Computed values

Within r2SCAN with semicore states, an O atom (bonded to 3 In and 1 Ga at 1.84 to 2.36 Å) in a-InGaZnO4 (cooling rate 270 K/ps) (non-defective cell, melt-quench realization 4) (remark: such values missed their lab check; a learned potential made the glass) is found to have a ¹⁷O quadrupolar coupling constant C_Q of 2.59 MHz.